Calculated properties

| compound | space group | system | functional | density of states N(E) averaged over approximately E$_{F}$ ± 0.2 eV [states/eV per atom] | spin polarisation near the Fermi level [%] | largest on-site spin moment [Bohr magnetons] | energy relative to the unstrained structure [meV atom⁻¹] | mean in-plane normal stress in the tension-positive convention [GPa] |
|---|---|---|---|---|---|---|---|---|
| Mg4 N4 V1 | P-43m | -1.2% equibiaxial strain in (001) | PBEsol | 0.319 | 99.04 | 0.956 | 3.173 | -3.458 |